{"compound": "PdSb2", "space_group": "Pa-3", "method": "r2SCAN", "superconducting transition temperature for μ* = 0.10 [K]": 0.00, "superconducting transition temperature for μ* = 0.16 [K]": 0.00}